First-principles data

Q: What does HSE06 give for chalcopyrite ZnSiN2 (10 GPa)?
A: The calculated electronic band gap is 4.68 eV.

Q: What does PBEsol give for Cs2HgGeSe4 in No. 82?
A: The calculated electronic band gap is 1.07 eV.

Task: estimate the r²SCAN result for PbHgSSe in P3m1.
Answer: calculated electronic band gap 1.07 eV

Task: estimate the HISS result for Ba4BiAs3O10 in P1 (on the lattice of Ba4BiSb3O10).
Answer: calculated electronic band gap 3.84 eV

Q: What does HSE06 give for Ba4BiAsO8 in No. 65 (-0.75% strain applied along the [100] axis)?
A: The calculated electronic band gap is 2.74 eV.

Q: What does PBEsol+SOC give for AcGaF6 in No. 166?
A: The calculated electronic band gap is 6.02 eV.

Task: estimate the LDA (VWN) result for TiNb2WN4 in P3m1.
Answer: calculated electronic band gap 0.00 eV

Q: What does rVV10 give for KSnFI2 in No. 11 (+3% equibiaxial strain in (001), other strain components zero)?
A: The calculated electronic band gap is 2.30 eV.

Q: What does mBJ give for ZnSe in No. 160?
A: The calculated electronic band gap is 2.73 eV.
Experimentally, ZnSe (phase not stated) has a band gap of 2.8 eV (77 K).

Q: What does r²SCAN give for SrCaTi2N4 in No. 99?
A: The calculated electronic band gap is 1.17 eV.

Q: What does vdW-DF-cx give for Ta3Mo in Cmcm?
A: The calculated electronic band gap is 0.00 eV.

Task: estimate the PBEsol result for Al5NP4 in No. 82.
Answer: calculated electronic band gap 1.36 eV

Q: What does r²SCAN50+SOC give for CaTiO3 in No. 74 (in the CaSnO3 lattice)?
A: The calculated electronic band gap is 6.75 eV.
Measurements on unstrained CaTiO3 (orthorhombic, Pnma) find a band gap of 3.6 eV.

Q: What does CAM-B3LYP give for LiLuC2O6 in No. 148 (+1.6% strain applied along the [0001] axis)?
A: The calculated electronic band gap is 9.91 eV.

Q: What does rVV10 give for BiSb3SeTe5 in Pm?
A: The calculated electronic band gap is 0.00 eV.

Task: estimate the r²SCAN+rVV10 result for La2NiCu in No. 38.
Answer: calculated electronic band gap 0.00 eV